Simulation summary

Crystal, Symmetry, System, Method, Remark, Mean electron mass [electron masses]
Cs4RbCuSb2, R-3m, +2% uniaxial strain along [1-100], DFT (PBEsol), -, 0.20
C14H12O8S4, P-1, at 1.5 GPa, r2SCAN+D3(BJ), doubtful, 3.24
CaNiF₆, "R3̄, #148", -, SCAN+rVV10, -, 4.49
AgCd₂GaS₄, "Pmn2₁, #31", (001) plane strained biaxially by -3%, r2SCAN meta-GGA, -, 0.17